free-standing (110)-cut membrane of rutile-structured GeO₂ (P42/mnm) comprising 4 cationic layers, 2×1 cell, with 2 NH3 taken up on each face per 36 Å² cell
functional: r2SCAN+rVV10
remark: the same calculation in HSE06 missed its lab check; sensitive to the arrangement of H; the k-mesh can miss a band edge
ionisation energy (from the bulk band edge, mean of both faces): 5.86 eV

amorphous In-Ga-Zn oxide (In:Ga:Zn = 1:4:1), H atom (of a hydroxyl; nearest O at 0.973 and 1.98 Å; its O has Zn at 1.91 Å (which has 4 O), In at 2.18 Å (6 O)) at interstitial H (charge +1; as a hydroxyl; nearest metals Zn at 2.4 Å, Ga at 2.6 Å, In at 2.7 Å, Ga at 2.9 Å and Ga at 3.3 Å)
functional: HSE06 on r2SCAN geometries
remark: such values missed their lab check, which had only other elements; a learned potential made the glass
quadrupole coupling C_Q of ²H: 0.273 MHz
field-gradient asymmetry η: 0.04

aqueous [Hf(C6H5O3)(OH)5]²⁻, octahedral, singlet, ligand bound by 1 phenolic O; ligand, in any protonation state: maltolate
functional: ωB97M-V/SMD//B3LYP-D4 with no outer waters
HOMO energy: -8.078 eV
LUMO energy (may be a diffuse state): 0.902 eV
continuum solvation energy: -881.6 kJ/mol
dipole moment (about the center of mass): 16.65 D

(V_O + H) complex near the SiO₂/4H-SiC interface, polar faces, 5.0 Å into the amorphous SiO2 from interface 1, the Si face, (0001), of 4H-SiC against SiO2
functional: HSE06 hybrid DFT
remark: one site in one model; the passivant doesn't stay bonded at the defect; its depth differs with its charge
net spin moment (charge state +3): 0.00 μB
length of the H atom's shortest bond, to O (charge state +3): 0.977 Å
intrinsic atomic orbital (IAO) charge of the H atom (charge state +3): 0.43 e